{"formula": "Bi₃Rh", "sg": "#204", "xc": "GGA-PBE", "density [g/cm³]": 10.34, "energy above competing phases [meV/atom]": 12, "cohesive energy [eV/atom]": 3.47, "states at Fermi level [per eV per atom]": 0.127, "lab value": "Bi3Rh (β): density = 11 g/cm³ (metastable phase, X-ray)"}
{"formula": "GaNiPa", "sg": "#216", "xc": "r²SCAN", "density [g/cm³]": 10.17, "energy above competing phases [meV/atom]": 53, "cohesive energy [eV/atom]": 5.10}
{"formula": "PdNiCs₂F₆", "sg": "#123", "xc": "r2SCAN+U", "density [g/cm³]": 5.76, "energy above competing phases [meV/atom]": 32}
{"formula": "Na3Tc2PdAs3", "sg": "Cmme", "xc": "r²SCAN", "density [g/cm³]": 5.62, "energy above competing phases [meV/atom]": -26, "cohesive energy [eV/atom]": 3.63, "states at Fermi level [per eV per atom]": 0.30}
{"formula": "HgK₄P₂", "sg": "#166", "xc": "GGA-PBE", "density [g/cm³]": 2.71, "energy above competing phases [meV/atom]": -51, "cohesive energy [eV/atom]": 1.91}
{"formula": "fluorite-type vanadium dihydride", "xc": "r²SCAN", "density [g/cm³]": 4.79, "cohesive energy [eV/atom]": 3.35, "states at Fermi level [per eV per atom]": 0.443, "lab value": "density = 4.51 g/cm³, cohesive energy = 3.42 eV per atom"}
{"formula": "FeCoLiF₆", "sg": "#150", "xc": "r2SCAN+U", "density [g/cm³]": 3.97, "energy above competing phases [meV/atom]": 11}
{"formula": "Be₂ZnN₂", "sg": "#164", "xc": "r²SCAN", "density [g/cm³]": 4.83, "energy above competing phases [meV/atom]": 89, "cohesive energy [eV/atom]": 4.46}
{"formula": "strontium fluoroiodide", "sg": "#166", "xc": "rev-vdW-DF2", "density [g/cm³]": 4.42, "energy above competing phases [meV/atom]": 132}
{"formula": "Mo₃W₃K₂Te₆", "sg": "#6", "xc": "r2SCAN+rVV10", "density [g/cm³]": 7.54, "energy above competing phases [meV/atom]": 0, "cohesive energy [eV/atom]": 4.77}
{"formula": "OsCrCeO₆", "sg": "#163", "xc": "r2SCAN+U", "density [g/cm³]": 7.17}
{"formula": "ZnCs₄SbCl₃", "sg": "#156", "xc": "r2SCAN+rVV10", "density [g/cm³]": 3.93, "energy above competing phases [meV/atom]": 36, "cohesive energy [eV/atom]": 2.97}
{"formula": "PdNa₂Br₄", "sg": "#14", "xc": "r2SCAN+rVV10", "density [g/cm³]": 4.14, "energy above competing phases [meV/atom]": 35, "cohesive energy [eV/atom]": 2.97}
{"formula": "KCdP", "sg": "P63/mmc", "xc": "r²SCAN", "density [g/cm³]": 3.64, "energy above competing phases [meV/atom]": -91, "cohesive energy [eV/atom]": 2.25}
{"formula": "NiLi₅Sb₂", "sg": "#59", "xc": "r²SCAN", "density [g/cm³]": 3.82, "energy above competing phases [meV/atom]": 103, "cohesive energy [eV/atom]": 2.74, "states at Fermi level [per eV per atom]": 0.24}
{"formula": "GdYO3", "sg": "P3m1", "xc": "r²SCAN", "density [g/cm³]": 7.05, "energy above competing phases [meV/atom]": 45, "cohesive energy [eV/atom]": 7.08}